amorphous In-Ga-Zn-O (In:Ga:Zn = 4:1:1), O atom (neighbours Ga at 1.88 Å (which has 4 O), Zn at 1.93 Å (4 O), Zn at 2.00 Å (4 O), In at 2.39 Å (6 O)), defect-free quenched configuration #7 / r2SCAN ΔSCF (remark: not checked against measurements; a learned potential made the glass) / O 1s binding energy relative to the average for oxygen in the defect-free film 0.13 eV
bare Mo(110), O atom (bonded to C, and to 2 Mo of the surface) of intact adsorbed HCHO, coverage 0.89 per nm² / PBEsol ΔSCF on r2SCAN+rVV10 geometries (remark: not checked against measurements) / O 1s BE shift (after adding the work function of the surface without adsorbates, reference: O attached to C in HCHO vapor) -3.44 eV
hydroxylated monoclinic ZrO2 (001) facet with 7.5 μ-OH groups per nm², O atom (in C2H3O2; bonded to C; accepting 2 H bonds from O) of reacted acetic acid (split into C2H3O2 (on Zr) and H (on O)), surface concentration Γ = 0.93 nm⁻² / HSE06 ΔSCF on r2SCAN+rVV10 geometries (remark: not checked against measurements; other products may be lower) / ΔBE(O 1s) vs. O bonded to C in AcOH(g) -1.66 eV
amorphous In-Ga-Zn oxide (In:Ga:Zn = 2:2:1), O atom (of a hydroxyl; neighbours In at 2.32 Å (which has 6 O), In at 2.34 Å (5 O), In at 2.35 Å (6 O); H at 0.989 Å; 0.99 Å from the defect) at interstitial H (charge +1; as a hydroxyl; nearest metals In at 2.7 Å, Zn at 2.9 Å, In at 3.0 Å, Zn at 3.0 Å and In at 3.0 Å) / LAK ΔSCF on r2SCAN geometries (remark: a learned potential made the glass; includes a lasting rearrangement of the glass; without the cell's charged background, about 0.2 eV higher per unit of positive charge) / O 1s binding energy relative to the average for oxygen in the defect-free film 0.42 eV
amorphous Ga-Zn oxide (Ga:Zn = 1:5), O atom (neighbours Ga at 1.88 Å (which has 4 O), Zn at 1.94 Å (4 O), Zn at 2.00 Å (4 O), Zn at 2.01 Å (4 O)), defect-free, quenched sample 7 / LAK ΔSCF on r2SCAN geometries (remark: not checked against measurements; a learned potential made the glass) / O 1s binding energy relative to the average for oxygen in the defect-free film 0.64 eV
adsorbate-free Co (0001) facet, O atom (bonded to O, and to Co of the surface; one of 2 alike) of intact adsorbed O3, surface concentration Γ = 1.19 nm⁻² / RPBE ΔSCF on r2SCAN+rVV10 geometries (remark: not checked against measurements; at best metastable, as a reacted form is lower) / O 1s XPS BE shift (ref. O bonded to O in O3 gas, adsorbate-free surface WF added) -6.17 eV
bare hexagonal La2O3(0001), surface O atom (bonded to 3 La, and to Si of the adsorbate; 0.6 Å above the adsorbate-free surface's top heavy atom) beside reacted SiCl4 (split into Cl3Si (on La and O) and Cl (on La)), coverage 0.83 per nm² / PBEsol ΔSCF on r2SCAN+rVV10 geometries (remark: its lab check passed, but had no case like this; the substrate's O line converged slowly; other products may be lower; a little less sure, as it converged slowly) / O 1s binding energy shift relative to the substrate peak 2.65 eV
amorphous GaZnO_x (Ga/Zn = 1/1), O atom (neighbours Ga at 1.85 Å (which has 4 O), Zn at 1.93 Å (4 O), Zn at 2.09 Å (3 O), Zn at 2.13 Å (3 O); 3.22 Å from the defect) at an O vacancy (charge 0; the missing O was bonded to 1 Ga and 3 Zn; nearest metals Zn at 1.5 Å, Zn at 1.6 Å, Zn at 1.9 Å, Ga at 1.9 Å and Zn at 3.7 Å) / r2SCAN ΔSCF (remark: not checked against measurements; a learned potential made the glass) / O 1s binding energy relative to the average for oxygen in the defect-free film -0.45 eV
Cl/Si(111) (1 ML, one Cl on each top Si), O atom (bonded to 2 Si of the surface; one of 2 alike) of reacted RuO4 (split into ClO2Ru (with Cl from the slab, on Si) and 2 × O (on Si)), surface concentration Γ = 0.87 nm⁻² / HSE06 ΔSCF on r2SCAN+rVV10 geometries (remark: not checked against measurements; other products may be lower) / ΔBE(O 1s) vs. O bonded to Ru in RuO4(g) -2.70 eV
bilayer of a-Al2O3 on top of a-InGa3Zn2O8, O atom (bonded to 1 S at 1.67 Å and 2 Al at 1.93 to 1.99 Å; bonded to the added S; 0.1 Å into the amorphous InGa3Zn2O8 from the interface) at an O vacancy with added S (charge +2; 1.4 Å into the amorphous InGa3Zn2O8 from the interface) in a stack / PBEsol ΔSCF on HSE06 geometries (remark: atoms' shifts narrowly missed their lab check; one small model of the interface; includes a wider rearrangement of the stack; an unsure alignment; atoms move off their sites) / O 1s chemical shift relative to the same atom in the absence of the defect 2.52 eV / initial-state term of ΔEB(O 1s) relative to the same atom in the defect-free model 2.34 eV / final-state (screening) contribution to the O 1s binding energy shift relative to the same atom in the defect-free structure 0.18 eV
hafnon (HfSiO4), silicon-hydrogen pair (Si_Hf–H_i), charge +1, atom: O with 1 H at 1.00 Å, 1 Si at 1.66 Å and 1 Hf at 2.38 Å, 1.0 Å from the defect / PBEsol ΔSCF on r2SCAN geometries (remark: such values missed their lab check) / change in oxygen 1s binding energy from its perfect-crystal value 1.61 eV
hydroxylated wurtzite ZnO(10-10) with 3.0 on-top OH, 3.0 μ-OH and 3.0 H2O per square nanometre, O atom (in CHO2; bonded to C; accepting 2 H bonds from O) of reacted HCOOH (split into CHO2 (on Zn) and H (on O)), surface concentration Γ = 0.75 nm⁻² / r2SCAN ΔSCF on r2SCAN+rVV10 geometries (remark: not checked against measurements; other products may be lower) / ΔBE(O 1s) vs. O bonded to C in HCOOH(g) -2.25 eV / O 1s CLS in the initial-state approximation, relative to O bonded to C in isolated HCOOH molecules -0.27 eV / O 1s core-level shift minus its initial-state part, relative to O bonded to C in gas-phase HCOOH -1.98 eV
amorphous InGaO_x (In/Ga = 3/1), O atom (neighbours Ga at 1.93 Å (which has 4 O), In at 2.11 Å (5 O), In at 2.21 Å (6 O), In at 2.24 Å (6 O)), defect-free quenched configuration #5 / r2SCAN ΔSCF (remark: not checked against measurements; a learned potential made the glass) / O 1s binding energy relative to the average for oxygen in the defect-free film 0.75 eV
HfO2/Si(001) interface, O atom (bonded to 2 Hf at 1.97 Å with an angle of 148°; 1.0 Å from the defect's centre; 2.6 Å into the amorphous HfO2 from the interface) at an O vacancy (charge +2; 2.7 Å into the amorphous HfO2 from the interface) in a stack / r2SCAN ΔSCF on HSE06 geometries (remark: atoms' shifts narrowly missed their lab check; one small model of the interface; includes a wider rearrangement of the stack; atoms move off their sites) / ΔBE(O 1s) vs. the interior mean of defect-free amorphous HfO2 -0.10 eV
bilayer of a-ZrO2 on top of a-Al2O3, O atom (bonded to 3 Zr at 2.04 to 2.09 Å; 2.3 Å from the defect's centre; 4.2 Å into the amorphous ZrO2 from the interface) at interstitial H (charge -1; 2.0 Å into the amorphous ZrO2 from the interface) in a stack / HSE06 ΔSCF (remark: atoms' shifts narrowly missed their lab check; one small model of the interface) / O 1s chemical shift relative to the same atom in the absence of the defect -0.25 eV
SiO2 on relaxed Si0.25Ge0.75(001), O atom (bonded to 2 Si at 1.61 to 1.63 Å with an angle of 136°; 3.4 Å from the defect's centre; 1.6 Å into the amorphous SiO2 from the interface) at a Ge dangling bond (backed by two Ge and one Si) (charge 0; spin moment 1 μB; 0.5 Å into the Si0.25Ge0.75 from the interface) in a stack / HSE06 ΔSCF (remark: atoms' shifts narrowly missed their lab check; one small model of the interface; the alloy is an ordered stand-in; the mean of any spin-split line) / ΔBE(O 1s) vs. the interior mean of defect-free amorphous SiO2 -0.83 eV